{"compound": "BaO3Sb", "space_group": "No. 225", "method": "r2SCAN", "density [g/cm³]": 6.68, "energy above competing phases [meV/atom]": 70, "cohesive energy [eV/atom]": 4.82}
{"compound": "Mg2PdAgGeSb", "space_group": "Pmm2", "method": "r2SCAN+rVV10", "bulk modulus [GPa]": 79}
{"compound": "Cu2LiPd2", "space_group": "No. 38", "method": "r2SCAN", "phonon-limited resistivity at 300 K along the best direction in r2SCAN [μΩ cm]": 4.03}
{"compound": "LiNbO3-type O3SnZn", "space_group": "No. 161", "system": "(10-17) surface plane", "method": "r2SCAN", "surface energy [J/m²]": 1.63}
{"compound": "Al2Ba3Ga4O12SrTe", "space_group": "No. 8", "system": "temperature: 300", "method": "HSE06", "lattice thermal conductivity along c at 300 K by the Boltzmann equation in HSE06 [W/(m K)]": 1.12}
{"compound": "B6NiSc4", "space_group": "No. 65", "system": "spin-orbit: if heavy", "method": "phonons alone in r2SCAN, at 300 K", "phonon-limited resistivity at 300 K in r2SCAN, with any correction for spin-orbit coupling [μΩ cm]": 14.80, "mean free path of electrons at 300 K in r2SCAN, with any correction for spin-orbit coupling [nm]": 8.9}
{"compound": "O3Sn2Zn", "space_group": "No. 36", "system": "(100) surface plane", "method": "r2SCAN", "ionization potential [eV]": 5.30}
{"compound": "2H-VTe2", "space_group": "P63/mmc", "method": "r2SCAN+rVV10", "energy of formation [eV per atom]": -0.41}
{"compound": "Al4Cu", "space_group": "No. 65", "method": "G₀W₀@r2SCAN", "lifetime of electrons at 2 eV by G0W0 [fs]": 9.8, "inelastic mean free path of electrons at 2 eV by G0W0 [nm]": 11.7, "inelastic mean free path of electrons at 5 eV by G0W0 [nm]": 2.9, "lifetime of holes at 2 eV by G0W0 [fs]": 10.4, "inelastic mean free path of holes at 2 eV by G0W0 [nm]": 11.8}
{"compound": "HfS2Tl3", "space_group": "No. 160", "method": "r2SCAN+rVV10", "ratio of the second-greatest to the greatest of the three principal plasma energies": 1, "share of sunlight that a flat surface absorbs [%]": 40, "transmittance of daylight through a film 10 nm thick [%]": 38, "plasmonic quality −ε1/ε2 at 633 nm": 0.51, "reflectance at 633 nm [%]": 64, "contrast of the reflectance between polarisations at 633 nm [points]": 3}
{"compound": "ZnBe4Te5", "space_group": "R3m", "method": "HSE06", "calculated least direct gap [eV]": 3.15}
{"compound": "AsCuLi", "space_group": "No. 216", "system": "(331) surface plane", "method": "PBEsol", "remark": "perhaps lowered by a distortion", "surface energy [J/m²]": 0.71}
{"compound": "SSe8", "space_group": "No. 5", "method": "r2SCAN+rVV10", "lattice thermal conductivity along a at 300 K by the Boltzmann equation in r2SCAN [W/(m K)]": 0.85, "lattice thermal conductivity along b at 300 K by the Boltzmann equation in r2SCAN [W/(m K)]": 0.71, "lattice thermal conductivity along c at 300 K by the Boltzmann equation in r2SCAN [W/(m K)]": 3.16, "free path beyond which half of the heat is carried at 300 K by the Boltzmann equation in r2SCAN [nm]": 12.4, "mean lattice thermal conductivity with one isotope of each element at 300 K by the Boltzmann equation in r2SCAN [W/(m K)]": 1.59, "share of the heat-carrying phonons' scattering that is by four-phonon collisions at 300 K by the Boltzmann equation in r2SCAN [%]": 9.1}
{"compound": "ordered BaZr0.5Ti0.5O3", "space_group": "No. 225", "method": "B3LYP", "volume [Å³ per atom]": 14.0}
{"compound": "CuNa2Sb", "space_group": "No. 63", "method": "r2SCAN+rVV10", "bulk modulus [GPa]": 29}
{"compound": "rock-salt SeSn", "space_group": "No. 225", "method": "r2SCAN+rVV10", "density [g/cm³]": 6.13, "cohesive energy [eV/atom]": 3.52, "states at Fermi level [per eV per atom]": 0.01, "experiment": "SeSn (Pnma): cohesive energy 619 kJ/mol (heats of formation); SeSn (orthorhombic distorted rock salt, Pnma): density 6.18 g/cm³ (300 K)"}
{"compound": "AsCd2InS2", "space_group": "No. 44", "method": "HSE06", "net moment [μB per atom]": 0.00}
{"compound": "HgSe3Sn2", "space_group": "No. 160", "system": "carriers: holes, per-atom: 0.05", "method": "r2SCAN", "superconducting temperature with 0.05 holes per atom in r2SCAN [K]": 4.2, "superconducting temperature by anisotropic theory with 0.05 holes per atom in r2SCAN [K]": 4.5, "electron-phonon coupling λ with 0.05 holes per atom in r2SCAN": 0.81, "logarithmic mean energy of the phonons that couple with 0.05 holes per atom in r2SCAN [meV]": 8.0}
{"compound": "AlN3OSi2", "space_group": "No. 11", "system": "(100) surface plane", "method": "r2SCAN", "surface energy [J/m²]": 1.82}
{"compound": "Au2InAlTe4", "space_group": "I222", "system": "temperature: 600, bands: hse06, carriers: holes, doping: 19", "method": "AMSET without the carriers' screening of phonons (r2SCAN's bands fitted to HSE06's, with spin-orbit coupling)", "mobility of holes at 600 K by AMSET [cm²/(V s)]": 15, "mobility of holes at 600 K by AMSET along the second-best axis [cm²/(V s)]": 13, "share of polar phonons in the pure crystal's scattering of holes at 600 K [%]": 78, "rate at which polar phonons scatter holes in the pure crystal at 600 K [per ps]": 96.4, "mobility with 10¹⁹ holes per cm³ at 600 K by AMSET [cm²/(V s)]": 12, "conductivity with 10¹⁹ holes per cm³ at 600 K by AMSET [S/cm]": 19}
{"compound": "Zr3Zn", "space_group": "Pm-3m", "method": "r2SCAN+rVV10", "volume [Å³ per atom]": 20.2}
{"compound": "ordered Ga0.2Al0.8As", "space_group": "No. 82", "system": "(100) surface plane", "method": "r2SCAN", "surface energy [J/m²]": 1.05}
{"compound": "NO3Ta2", "space_group": "No. 224", "method": "PBEsol", "density [g/cm³]": 11.63, "energy above competing phases [meV/atom]": 366, "states at Fermi level [per eV per atom]": 0.60}
{"compound": "GaInMgSe2Te2", "space_group": "No. 1", "method": "r2SCAN+rVV10", "energy of formation [eV per atom]": -0.74}